amorphous InGaZnO4, O atom (bonded to 1 In and 3 Ga; 2.63 Å from the defect) at an O vacancy (charge +2; the missing O was bonded to 1 In, 1 Ga and 1 Zn; nearest metals Ga at 2.1 Å, Zn at 2.1 Å, In at 2.5 Å, Ga at 3.0 Å and Zn at 3.4 Å) | r2SCAN (remark: such values missed their lab check; a learned potential made the glass) | quadrupole coupling C_Q of ¹⁷O: -2.78 MHz | field-gradient asymmetry η: 0.67